First-principles data

alpha-NaFeO2-type SrHfN2 in R-3m, -1% biaxial strain in the (0001) plane by DFT-PBEsol => volume 13.8 Å³/atom
PbHgAg2STe3 in No. 8 by PET-OMAD-S (machine-learned potential) => lowest optical phonon at the zone centre (negative if imaginary) 21.57 cm⁻¹
AgRhCa2N in No. 123 by rSCAN => density of states within about 0.4 eV of the Fermi level 0.364 states/eV per atom
SnRh2Mg4Ge in No. 187 by PET-MAD-S 1.6 (machine-learned potential) => elastic constant C44 40.39 GPa, Poisson's ratio (Hill average) 0.306, longitudinal speed of sound in a polycrystal 5.028 km/s, transverse speed of sound in a polycrystal 2.658 km/s, elastic Debye temperature 335.9 K
ordered PtS0.75Se1.25 in No. 156, (0001) biaxial strain, ε = +3% by r²SCAN+D3(BJ) => volume 19.9 Å³/atom
SrClBr in No. 166, (11-20) biaxial strain, ε = -1% by r²SCAN+D3(BJ)-ATM => theoretical smallest direct gap 5.396 eV
YNbO4 in F-43m by BEEF-vdW (remark: without LO-TO splitting) => highest zone-center phonon frequency 923 cm-1; vs measured: YNbO4 (M fergusonite (monoclinic), C2/c): highest zone-centre phonon 815 cm⁻¹ (powder, Raman-active modes only, Raman spectroscopy)
Bi2Cd2Sr in No. 164 by PET-MAD-S 1.6 (machine-learned potential) => volume 32.9 Å³/atom
cubic perovskite HgCsF3, (111) biaxial strain, ε = -1.2% by GW (G0W0@PBE) => theoretical smallest direct gap 4.798 eV
CMn2 in No. 164 by mBEEF => density of states within about 0.2 eV of the Fermi level 0.657 states/eV per atom, mean Fermi velocity 3.160 10⁵ m/s, spin polarisation near the Fermi level -40.63 %, largest spin moment on one atom 2.829 μB
Rh3ScB2 in No. 191 by PET-MAD-S 1.6 (machine-learned potential) => formation energy -0.75 eV/atom
Na2KAs in No. 225 by DFT (LDA) => formation energy -0.42 eV/atom
AlGa2InP3N in No. 25 by DFT-r2SCAN => volume 18.6 Å³/atom
V2Rb2Br5Cl in No. 38 by DFT-r2SCAN (remark: not the ground state) => density 3.871 g/cm³, mean distance to the nearest neighbour 2.802 Å, lattice constant a 6.403 Å, lattice constant b 7.429 Å, lattice constant c 12.77 Å, mean distance from Br to its 2 nearest neighbours 2.645 Å
Ga2SrBaGe2 in No. 99 by HISS => volume 27.4 Å³/atom
Au5Ta in No. 12, (001) biaxial strain, ε = +1.5% by CHGNet 0.3.0 (machine-learned potential) (remark: doubtful: it relaxed to a cell whose proportions differ from the given one's by over 8%) => volume 18.4 Å³/atom
Ni3C in R-3c, +2% uniaxial strain along [11-20] by DFT-r2SCAN => volume 9.6 Å³/atom
MgPtIn in I4mm by DFT-PBEsol => elastic constant C13 84.44 GPa, elastic constant C33 158.8 GPa, elastic constant C44 68.61 GPa, Drude plasma energy (mean over directions) 6.023 eV, Drude plasma energy (in the basal plane) 6.263 eV, Drude plasma energy (along c) 5.512 eV
ordered ZnS0.5Te0.5 in No. 156, -1.5% axial strain in the [0001] direction by DFT-HSE06 => theoretical smallest direct gap 1.277 eV
TaVCN in Imm2 by DFT-PBEsol => theoretical band gap 0.00 eV
Zn2MgSe3 in No. 44 by DFT-r2SCAN => mean electron effective mass 0.16 m_e
GaLi2BSe4 in No. 82, same cell size and shape as Li2GaBS4 by DFT-r2SCAN (remark: without LO-TO splitting) => highest zone-center phonon frequency 647 cm-1
ordered Hg0.5Mg0.5Se in No. 26, (001) biaxial strain, ε = +2.4% by DFT-HSE06 => theoretical band gap 1.48 eV
Sn2MgAs2 in No. 36 by MACE-MPA-0 (machine-learned potential) => formation energy -0.13 eV/atom
Cu4AlGaS6 in Cm, +2.4% biaxial strain in the (001) plane by DFT-r2SCAN => volume 18.7 Å³/atom
Pb2MgI6 in No. 12, +1.5% axial strain in the [010] direction by PET-MAD-S 1.6+D3(BJ) (machine-learned potential) => lowest optical phonon at the zone centre (negative if imaginary) 18.64 cm⁻¹
Ga2Cu2Y in No. 139, same cell size and shape as YZn2Ga2 by N12 => density of states within about 0.2 eV of the Fermi level 0.474 states/eV per atom
Co2NiGe2 in R3m by optPBE-vdW => density of states within about 0.2 eV of the Fermi level 0.522 states/eV per atom
Ge3C in R3m by GFN1-xTB (tight binding) => density of states within about 0.2 eV of the Fermi level 0.128 states/eV per atom, shear modulus (Hill average) 28.92 GPa, Young's modulus (Hill average) 78.64 GPa, elastic constant C11 117.7 GPa, elastic constant C12 87.23 GPa, elastic constant C13 60.28 GPa
AuPS2 in No. 6, (100) biaxial strain, ε = -1% by vdW-DF2 => energy relative to the unstrained cell 1.695 meV/atom, mean in-plane stress, positive in tension -1.037 GPa
K2HOCl in No. 11 by SCAN+rVV10 (remark: doubtful: it includes the strain energy of another functional's geometry) => formation energy -1.80 eV/atom
Sn3NiBa in No. 107 by DFT-r2SCAN => density of states within about 0.2 eV of the Fermi level 0.357 states/eV per atom, Drude plasma energy (mean over directions) 4.185 eV, Drude plasma energy (in the basal plane) 4.465 eV, Drude plasma energy (along c) 3.561 eV, resistivity times mean free path, ρλ (mean over directions) 19.38 10⁻¹⁶ Ω m², resistivity times mean free path, ρλ (in the basal plane) 17.16 10⁻¹⁶ Ω m²